First-principles data

Q: What does r2SCAN meta-GGA give for GaGe2Si4As (space group I-4, tetragonal)?
A: The volume is 21 Å³/atom.

Task: estimate the G0W0@r2SCAN result for CuAl4 (space group I4/mmm, tetragonal).
Answer: lifetime of electrons at 2 eV by G0W0 14.1 fs, inelastic mean free path of electrons at 2 eV by G0W0 19.3 nm, inelastic mean free path of electrons at 5 eV by G0W0 4.2 nm, lifetime of holes at 2 eV by G0W0 14.8 fs and inelastic mean free path of holes at 2 eV by G0W0 14.2 nm

Task: estimate the r2SCAN meta-GGA result for Rb16HgZn4P8 (space group R-3m, rhombohedral) (temperature: 300).
Answer: lattice thermal conductivity along c at 300 K by the Boltzmann equation in r2SCAN 0.37 W/(m K)

Task: estimate the r2SCAN meta-GGA result for Na4Tl4Al6Si6O24BrF(10-10) surface (space group R3, rhombohedral).
Answer: surface energy 1.1 J/m2

Task: estimate the HSE06+D3 result for BiSbOSe2 (space group C2/m, monoclinic).
Answer: electronic permittivity 10.61, lowest optical vibration at Γ 42 cm⁻¹, highest vibration at Γ, with the longitudinal shift 641 cm⁻¹ and birefringence within the layers 0.397

Q: What does HSE06 hybrid DFT give for Al2MoN4 (space group I-42d, tetragonal)?
A: The theoretical least direct gap is 2.70 eV.

Task: estimate the r2SCAN+rVV10 result for SbAsTe2Se (space group R3m, rhombohedral).
Answer: shear modulus 21 GPa and Young's modulus 52 GPa

Q: What does the Boltzmann equation for a metal (on r2SCAN's electron-phonon coupling, with PBEsol's spin-orbit correction) give for HfTiOs2 (space group Fm-3m, cubic) (spin-orbit: if heavy)?
A: The phonon-limited resistivity at 300 K in r2SCAN, with any correction for spin-orbit coupling is 7.40 μΩ cm, the phonon-limited resistivity at 300 K along the best direction in r2SCAN, with any correction for spin-orbit coupling is 7.40 μΩ cm, the ratio of the highest to the lowest resistivity by direction in r2SCAN, with any correction for spin-orbit coupling is 1.00, the mean free path of electrons at 300 K in r2SCAN, with any correction for spin-orbit coupling is 69.8 nm, the Drude lifetime of the electrons at 300 K in r2SCAN, with any correction for spin-orbit coupling is 79.1 fs and the resistivity at 300 K of a square wire 8 nm wide in r2SCAN, with any correction for spin-orbit coupling is 48.8 μΩ cm.

Q: What does phonons at Γ and the response to a field (r2SCAN+rVV10) give for Ag3Ge5P6 (space group I-43m) (temperature: 900, bands: hse06, carriers: holes, doping: 19)?
A: The static permittivity, as AMSET was given it is 18.1 and the polar phonon's effective energy is 16 meV.

Task: estimate the r2SCANh result for metaboric acid (HBO2) (space group P1, triclinic).
Answer: theoretical least direct gap 8.75 eV, density 2.63 g/cm³ and energy above competing phases 55 meV/atom
In the lab, HBO2 (cubic, P-43n) shows a density of 2.487 g/cm³ (single crystal).

Task: estimate the r2SCAN meta-GGA result for WNiB2(001) surface (space group C2/m, monoclinic) (without spin polarization).
Answer: surface energy 2.6 J/m2

Q: What does r2SCAN meta-GGA give for SrZr(BO3)2 (space group R-3, rhombohedral)?
A: The shear modulus is 48 GPa and the Young's modulus is 127 GPa.

Task: estimate the r2SCAN+U result for BiCrMoO6 (space group Pna21, orthorhombic).
Answer: net moment 0.0 μB/atom

Q: What does r2SCAN meta-GGA give for half-Heusler MnPtSb?
A: The bulk modulus is 118 GPa.

Q: What does r2SCAN meta-GGA give for Cs2Te2S (space group Pnma, orthorhombic)?
A: The change of the mean refractive index with pressure is 214.09 10⁻³ per GPa, the largest acousto-optic figure of merit for longitudinal sound is 5756.19 10⁻¹⁵ s³/kg and the largest Brillouin figure n⁷p²/ρv is 4134.8 10⁻⁹ m² s/kg.

Q: What does r2SCAN meta-GGA give for TaNbMo2C2N2 (space group Pmm2, orthorhombic)?
A: The phonon-limited resistivity at 300 K along the best direction in r2SCAN is 17.06 μΩ cm.